DFT results

a cubic TaN(100)/tetragonal Ca4Bi2O(001) junction was studied in r2SCAN+rVV10, where its shortest interatomic distance across the interface equals 2.43 Å and its interfacial dipole shift equals 0.622 eV.

C2/m NbAs2(001) on P-43m Cu3NbS4(110) was studied in r2SCAN+rVV10, where its shortest interatomic distance across the interface equals 2.34 Å and its interfacial dipole shift equals -2.16 eV.

Fm-3m TiN(100) on Cmcm CaPtO3(011) was studied in r2SCAN+rVV10, where its shortest interatomic distance across the interface equals 1.90 Å and its interfacial dipole shift equals -2.42 eV.

Within r2SCAN+rVV10, a cubic YAg(111)/cubic Si(111) junction is found to have a shortest interatomic distance across the interface of 2.77 Å and an interfacial dipole shift of -1.79 eV.

Within r2SCAN+rVV10, P4/mmm SrNb4O6(001) on Cmc21 Si2N2O(010) is found to have a shortest interatomic distance across the interface of 1.63 Å and an interfacial dipole shift of -1.89 eV.

Within r2SCAN+rVV10, a cubic Au(111)/hexagonal AuSn(0001) junction is found to have a shortest interatomic distance across the interface of 2.66 Å.

Within r2SCAN+rVV10, a cubic VN(100)/tetragonal TeO2(101) junction is found to have a shortest interatomic distance across the interface of 2.06 Å and an interfacial dipole shift of -0.484 eV.

a cubic Pt(110)/orthorhombic BaSiN2(010) junction was studied in r2SCAN+rVV10, where its shortest interatomic distance across the interface equals 3.25 Å and its interfacial dipole shift equals 3.57 eV.

Within r2SCAN+rVV10, Fm-3m TiN(100) on Fm-3m TbN(100) is found to have a shortest interatomic distance across the interface of 2.40 Å and an interfacial dipole shift of 0.130 eV.

a cubic Al(100)/monoclinic Ga2O3(100) junction was studied in r2SCAN+rVV10, where its shortest interatomic distance across the interface equals 1.87 Å and its interfacial dipole shift equals 0.415 eV.

Within r2SCAN+rVV10, a hexagonal Y5Ge3(10-10)/orthorhombic LaAsTe(101) junction is found to have a shortest interatomic distance across the interface of 2.68 Å and an interfacial dipole shift of -0.797 eV.

Within r2SCAN+rVV10, a cubic NiMnSb(100)/orthorhombic VB(010) junction is found to have a shortest interatomic distance across the interface of 2.07 Å and a Φ(NiMnSb) − Φ(VB) of -0.0391 eV.

Within r2SCAN+rVV10, a hexagonal PdTe(0001)/tetragonal Ba2OTe(001) junction is found to have a shortest interatomic distance across the interface of 2.66 Å and an interfacial dipole shift of 1.70 eV.

Within r2SCAN+rVV10, Pm-3m Ti3AlN(100) on I41/amd YPO4(110), fit 2 is found to have a shortest interatomic distance across the interface of 2.10 Å and an interfacial dipole shift of 0.270 eV.

a cubic Sr3SnO(100)/tetragonal MgGeAs2(001) junction, fit 2 was studied in r2SCAN+rVV10, where its shortest interatomic distance across the interface equals 1.97 Å and its interfacial dipole shift equals -1.80 eV.

Within r2SCAN+rVV10, a cubic Ag(110)/cubic MgAl2O4(110) junction is found to have a shortest interatomic distance across the interface of 2.28 Å and an interfacial dipole shift of 0.367 eV.

a cubic Pd3Sn(100)/tetragonal Na3PaF8(001) junction was studied in r2SCAN+rVV10, where its shortest interatomic distance across the interface equals 2.89 Å and its interfacial dipole shift equals 1.94 eV.

Within r2SCAN+rVV10, a hexagonal NbN(10-10)/cubic Cs2PbCl6(100) junction is found to have a shortest interatomic distance across the interface of 3.00 Å and an interfacial dipole shift of 0.260 eV.

Within r2SCAN+rVV10, a tetragonal Mo5Si3(110)/tetragonal CuInSe2(110) junction is found to have a shortest interatomic distance across the interface of 2.29 Å and an interfacial dipole shift of 0.186 eV.

Within r2SCAN+rVV10, Pm-3m NiAl(110) on Pmn21 Cu3PSe4(010) is found to have a shortest interatomic distance across the interface of 2.36 Å and an interfacial dipole shift of 0.119 eV.

Within r2SCAN+rVV10, Fm-3m TaN(100) on Fm-3m KCl(100), fit 2 is found to have a shortest interatomic distance across the interface of 2.82 Å and an interfacial dipole shift of 1.03 eV.

Within r2SCAN+rVV10, a hexagonal C(0001)/tetragonal KAgO(110) junction is found to have a shortest interatomic distance across the interface of 3.18 Å and an interfacial dipole shift of 0.992 eV.

Within r2SCAN+rVV10, a cubic Al(111)/tetragonal CaZnF4(112) junction is found to have a shortest interatomic distance across the interface of 1.82 Å and an interfacial dipole shift of 0.335 eV.

a hexagonal YSi2(11-20)/hexagonal BaAgSb(10-10) junction was studied in r2SCAN+rVV10, where its shortest interatomic distance across the interface equals 2.40 Å and its interfacial dipole shift equals 0.0428 eV.